Calculated properties

PET-OMat-S (machine-learned potential) gives orthorhombic VW₃CN₃ (Pmm2) a bulk modulus of 359 GPa. HSE06+D3 gives stibnite (Sb₂S₃) (+2% uniaxial strain along [001], other dimensions held) a mean distance to the nearest neighbour of 2.480 Å, a shortest distance from Sb to its first shell of neighbours of 2.443 Å and a longest distance from Sb to its first shell of neighbours of 2.815 Å.